Calculated properties

At the transition-state theory on RPBE//r²SCAN+rVV10 level, the reaction SiCl2(g) + H* → SiHCl2* (insertion in a surface bond) at a surface Si atom on H/Si(111) (1.15 nm² cell) (remark: not checked against measurements) shows a log10 of the rate in s⁻¹ per unoccupied site for gas-phase reactant at 1 Torr crossing the barrier at 400 °C of -4.5, a log10 of the rate in s⁻¹ per unoccupied site for gas-phase reactant at 1 Torr crossing the barrier at 600 °C of -3.1, a log10 of the rate in s⁻¹ per unoccupied site for gas-phase reactant at 1 Torr crossing the barrier at 800 °C of -2.2 and a log10 of the rate in s⁻¹ per unoccupied site for gas-phase reactant at 1 Torr crossing the barrier at 1000 °C of -1.5. According to DD-r²SCAN, the O(N)–Vac(N) pair in wurtzite GaN (in its lowest form at each charge) (remark: not checked against measurements) has a V_rel (q = 0) of -1.6 Å^3, a biaxial strain coefficient of the formation energy, (001) plane, tensile strain positive, charge state q = 0 of 34 meV/%, a lowest slope of formation energy vs. tensile strain among defect orientations, uniaxial stress along [100], charge 0 of -37 meV/% and a dE_f/dε for uniaxial stress ∥ [100] (ε > 0 in tension, q = 0, max. over orientations) of 107 meV/%. At the r²SCAN+rVV10//rev-vdW-DF2 level, MoBr4 adsorbate on Mo3Si(110), Si-terminated (remark: the same calculation in rev-vdW-DF2 missed its lab check on binding energies) shows a free energy of adsorption with harmonic vibrational contributions at 200 °C and 10 Pa of -1.84 eV, a free energy of adsorption with harmonic vibrational contributions at 300 °C and 10 Pa of -1.54 eV and a free energy of adsorption with harmonic vibrational contributions at 400 °C and 10 Pa of -1.25 eV. According to harmonic transition-state theory on optB88-vdW//rev-vdW-DF2, the reaction CHOH* → COH* + H* on Si-terminated C54-TiSi2(111) (remark: the same calculation in rev-vdW-DF2 missed its lab check on barriers) has a log10 of the rate constant of the forward reaction in s⁻¹ at 200 °C of 6.6, a log10 of the rate constant of the forward reaction in s⁻¹ at 300 °C of 7.7, a log10 of the rate constant of the forward reaction in s⁻¹ at 400 °C of 8.6 and a log₁₀(k_−1/s⁻¹), reverse step, per site with θ = 1 for each reacting adsorbate, T = 300 °C of 7.9.